Calculated properties

At the DFT (PBEsol) level, SiO2 (space group P3121) (low-quartz structure, compression ∥ [2-1-10], zero lateral and shear stresses) (remark: not checked against measurements) shows an ideal strength in compression (first peak of true stress vs. strain) of 11.2 GPa and an engineering compressive strain at the ideal compressive strength of 17.1 %.
At the DFT (r2SCAN) level, Cu (space group Fm-3m) (under uniaxial compression along [111], all other stress components relaxed) (remark: not checked against measurements; in r2SCAN an instability sets in before the peak) shows an ideal strength in compression (first peak of true stress vs. strain) of 30.0 GPa, an engineering compressive strain at the ideal compressive strength of 16 % and an ideal strength to Young's modulus ratio of 0.129.
At the DFT (PBEsol) level, Ge (space group Fd-3m) (in compression along [100], other stresses relaxed) (remark: not checked against measurements) shows an ideal strength in compression (first peak of true stress vs. strain) of 7.49 GPa and an engineering compressive strain at the ideal compressive strength of 16 %.
According to DFT (r2SCAN), TiSi2 (space group Fddd) (C54 structure, axes b < a < c, in compression along [010], other stresses relaxed) (remark: not checked against measurements; in r2SCAN an instability sets in before the peak) has an ideal strength in compression (first peak of true stress vs. strain) of 56.6 GPa, an engineering compressive strain at the ideal compressive strength of 15.3 % and an ideal strength to Young's modulus ratio of 0.176.
According to DFT (r2SCAN), TaN (space group P-6m2) (WC-type structure, in compression along [2-1-10], other stresses relaxed) (remark: not checked against measurements; in r2SCAN an instability sets in before the peak) has an ideal strength in compression (first peak of true stress vs. strain) of 296.6 GPa, an engineering compressive strain at the ideal compressive strength of 22.8 % and an ideal strength to Young's modulus ratio of 0.499.
According to DFT (PBEsol), NiSi (space group Pnma) (MnP-type, b < a < c, uniaxial compression along [010], all other stress components relaxed) (remark: not checked against measurements; not well converged with the k-mesh, so an early peak may not be real) has an ideal strength in compression (first peak of true stress vs. strain) of 2.81 GPa and an engineering compressive strain at the ideal compressive strength of 4.5 %.
At the RPBE level, Ir (space group Fm-3m) (under uniaxial compression along [100], all other stress components relaxed) (remark: not checked against measurements; in r2SCAN an instability sets in before the peak) shows an ideal strength in compression (first peak of true stress vs. strain) of 50.9 GPa and an engineering compressive strain at the ideal compressive strength of 14 %.
At the RPBE level, Mo (space group Im-3m) (in compression along [110], other stresses relaxed) (remark: not checked against measurements) shows an ideal strength in compression (first peak of true stress vs. strain) of 29.4 GPa and an engineering compressive strain at the ideal compressive strength of 12 %.
At the DFT (r2SCAN) level, C (space group Fd-3m) (under uniaxial compression along [111], all other stress components relaxed) (remark: not checked against measurements) shows an ideal strength in compression (first peak of true stress vs. strain) of 549.2 GPa, an engineering compressive strain at the ideal compressive strength of 27.2 % and an ideal strength to Young's modulus ratio of 0.445.
At the DFT (r2SCAN) level, Al2O3 (space group R-3c) (corundum structure, uniaxial compression along [10-10], all other stress components relaxed) (remark: not checked against measurements; in r2SCAN an instability sets in before the peak; the crystal gives way abruptly) shows an ideal strength in compression (first peak of true stress vs. strain) of 198.9 GPa and an engineering compressive strain at the ideal compressive strength of 25.5 %.
At the RPBE level, GaAs (space group F-43m) (under uniaxial compression along [100], all other stress components relaxed) (remark: not checked against measurements) shows an ideal strength in compression (first peak of true stress vs. strain) of 8.10 GPa and an engineering compressive strain at the ideal compressive strength of 20 %.
According to RPBE, CoSi2 (space group Fm-3m) (fluorite-type structure, in compression along [110], other stresses relaxed) (remark: not checked against measurements; in r2SCAN an instability sets in before the peak) has an ideal strength in compression (first peak of true stress vs. strain) of 19.0 GPa and an engineering compressive strain at the ideal compressive strength of 19 %.